Hf (P63/mmc), Ni on Hf's site by r2SCAN meta-GGA (remark: not checked against measurements) → solution energy of Ni relative to bulk Ni 0.70 eV
added Ga atom in a-HfO2, defect charge 0, energetically preferred site of each cell, arithmetic mean over cells by HSE06 on r²SCAN geometries (remark: not checked against measurements; a learned potential made the glass; charge or spin leaves the guest in some cells; the glass settled further in some cells) → solution energy relative to an isolated Ga atom -0.29 eV
PtAl2 (Fm-3m), Co on Al's site by PBEsol on r²SCAN geometries (remark: not checked against measurements) → Co impurity formation energy, referenced to bulk Co and bulk Al 1.85 eV
one Sn interstitial in porous carbon-doped oxide (SiCOH) with a methyl-to-Si ratio of 2/3, defect charge 0, energetically preferred site of each cell, arithmetic mean over cells by HSE06 on r²SCAN geometries (remark: not checked against measurements; the glass is a bond-switching model) → solution energy relative to an isolated Sn atom -0.74 eV
hexagonal ZrB2 (P6/mmm), oxygen interstitial defect, ground-state site, O source: H2O, by-product: H2 by r²SCAN+rVV10 on rescaled r²SCAN geometries (remark: not checked against measurements) → E_sol (no ZPE) 3.70 eV, energy of solution corrected for zero-point vibrations using r2SCAN frequencies 3.52 eV
TiSi2 (Cmcm), C trapped at a vacancy of Ti, C next to 3 Si and 2 Ti, including the vacancy's formation, C taken from diamond, removed Ti referred to the pure element by r2SCAN meta-GGA (remark: not checked against measurements) → E_sol (no ZPE) 4.74 eV
hexagonal AlTi2N (P6_3/mmc), boron trapped by the nitrogen vacancy, B coordinated by 6 Ti, vacancy formation energy included, referenced to α-rhombohedral B and elemental N by r²SCAN+rVV10 on rescaled r²SCAN geometries (remark: not checked against measurements) → E_sol (no ZPE) 3.13 eV
cubic RuSi (Pm-3m), silicon-site platinum by r2SCAN meta-GGA (remark: not checked against measurements) → Pt impurity formation energy, referenced to bulk Pt and bulk Si 2.30 eV
hexagonal MoP (P-6m2), molybdenum-site beryllium by r2SCAN meta-GGA (remark: not checked against measurements) → Be impurity formation energy, referenced to bulk Be and bulk Mo 2.76 eV
IrSi (Pnma), Cu on Si's site by optB86b-vdW on r²SCAN geometries (remark: not checked against measurements) → Cu impurity formation energy, referenced to bulk Cu and bulk Si 2.52 eV
cubic Ni3Si (Pm-3m), nickel-site bismuth by PBEsol on r²SCAN geometries (remark: not checked against measurements) → Bi impurity formation energy, referenced to bulk Bi and bulk Ni 4.03 eV
added Ir atom in a-La2O3, charge q = +2, EF − E_VBM = Eg/2, mean of the per-cell minimum-energy sites by r²SCAN+rVV10 on r²SCAN geometries (remark: not checked against measurements; a learned potential made the glass; the glass settled further in some cells) → solution energy referenced to bulk Ir 1.44 eV, solution energy relative to an isolated Ir atom -6.14 eV
amorphous phase of MgAl2O4, one He atom, most stable location in one simulation box, center-to-nearest-atom distance in undisturbed glass: 2.48 Å, shortest contact: He···O 2.54 Å by r²SCAN+rVV10 (remark: not checked against measurements; a learned potential made the glass) → E_sol (vs. free gas, < 0 if bound) 0.18 eV, ZPE correction to E_sol 0.05 eV
trigonal Al3Ni2 (P-3m1), aluminum-site hafnium, most stable of the symmetry-inequivalent sites by RPBE on r²SCAN geometries (remark: not checked against measurements) → Hf impurity formation energy, referenced to bulk Hf and bulk Al 0.95 eV
cubic TiRu (Pm-3m), ruthenium-site antimony by RPBE on r²SCAN geometries (remark: not checked against measurements) → Sb impurity formation energy, referenced to bulk Sb and bulk Ru 2.22 eV
tetragonal AlTiN2 (I4_1/amd), sulfur trapped by the titanium vacancy, S neighboring 2 N, after a single Al hop from its own site to one normally held by Ti, counting the energy to form the vacancy, S2 gas as S source, removed Ti sent to its elemental reservoir by PBEsol on rescaled r²SCAN geometries (remark: not checked against measurements) → E_sol (no ZPE) 6.41 eV, energy of solution corrected for zero-point vibrations using r2SCAN frequencies 6.47 eV
added Au atom in a-Ru50Zr50, initially placed in the largest voids and relaxed, averaged over sites by PBEsol on r²SCAN geometries (remark: not checked against measurements; a learned potential made the glass) → solution energy referenced to bulk Au -0.43 eV, E_sol(TS) of the lowest-barrier hop, ref. bulk Au 0.59 eV
added Au atom in a-HfO2, charge q = -1, EF − E_VBM = Eg/2, mean of the per-cell minimum-energy sites by r²SCAN+rVV10 on r²SCAN geometries (remark: not checked against measurements; a learned potential made the glass; the glass settled further in some cells) → solution energy referenced to bulk Au 2.36 eV, solution energy relative to an isolated Au atom -1.45 eV
an extra Ir atom in amorphous SrTiO3, charge 0, mean over cells' lowest sites by HSE06 on r²SCAN geometries (remark: not checked against measurements; a learned potential made the glass) → solution energy relative to an isolated Ir atom -3.07 eV
tetragonal Nb4N3 (I4/mmm), niobium-site magnesium, lowest-energy inequivalent site, rich limits bounded by the elemental phases or spontaneous vacancy formation, competing compounds not considered by RPBE on r²SCAN geometries (remark: not checked against measurements) → dissolution energy of Mg from bulk Mg (Nb-rich) 0.18 eV, dissolution energy of Mg from bulk Mg (N-rich) -1.19 eV
amorphous phase of TiSi2O6, one HCl molecule, most stable location in one simulation box, center-to-nearest-atom distance in undisturbed glass: 2.96 Å, shortest contact: H···O 1.66 Å by rev-vdW-DF2 on r²SCAN+rVV10 geometries (remark: not checked against measurements; a learned potential made the glass; for the intact gas, which may also react with the glass) → E_sol (vs. free gas, < 0 if bound) -0.49 eV
orthorhombic MoN (Pnma), helium interstitial defect, lowest-energy site, He coordinated by 4 N and 3 Mo, relative to He gas by r²SCAN+rVV10 on rescaled r²SCAN geometries (remark: not checked against measurements; the defect's cell may have distorted, which slightly raises its energy) → E_sol (no ZPE) 4.22 eV, energy of solution corrected for zero-point vibrations using r2SCAN frequencies 4.38 eV
tetragonal RuO2 (P4_2/mnm), boron trapped by the oxygen vacancy, B coordinated by 4 O, vacancy formation included, B referenced to α-rhombohedral B, removed O referenced to elemental O by r²SCAN+rVV10 on rescaled r²SCAN geometries (remark: not checked against measurements; run without spin, though r2SCAN would give the crystal moments) → E_sol (no ZPE) 2.00 eV
added Ti atom in a-Si2N2O, charge q = +3, EF − E_VBM = Eg/2, mean of the per-cell minimum-energy sites by DD-PBE0 on r²SCAN geometries (remark: not checked against measurements; a learned potential made the glass; the guest binds to a flaw of the glass in some cells) → solution energy relative to an isolated Ti atom -2.21 eV
RhSi (Pnma), V on Si's site, rich limits set by the pure elements or spontaneous vacancies, ignoring other compounds by r2SCAN meta-GGA (remark: not checked against measurements) → dissolution energy of V from bulk V (Rh-rich) 0.44 eV, dissolution energy of V from bulk V (Si-rich) 2.13 eV
Ti2CN (I41/amd), Pt on N's site, an ordered alloy by PBEsol on r²SCAN geometries (remark: not checked against measurements) → Pt impurity formation energy, referenced to bulk Pt and N2 6.90 eV
added Si atom in a-W64B20N16, initially placed in the largest voids and relaxed, averaged over sites by RPBE on r²SCAN geometries (remark: not checked against measurements; a learned potential made the glass) → solution energy referenced to bulk Si 0.05 eV
cubic AlSc (Pm-3m), aluminum-site nickel by optB86b-vdW on r²SCAN geometries (remark: not checked against measurements) → Ni impurity formation energy, referenced to bulk Ni and bulk Al 0.24 eV